Crystal  Space group  System  Theory  Result
orthorhombic ordered Sc₀.₂₅Ga₀.₂₅Al₀.₅N  Cmmm  biaxial ε∥ = -1%, (100) plane  r²SCAN  unit-cell edge length a 5.985 angstrom; lattice parameter b 8.339 angstrom; c lattice constant 2.972 angstrom; density 5.030 g/cc; average nearest-neighbor distance 2.071 angstrom; shortest Al–neighbor distance in the first coordination shell 2.085 angstrom
tetragonal ZrVAg  P4/nmm  -  PBEsol  calculated VBM–CBM gap 0.0 eV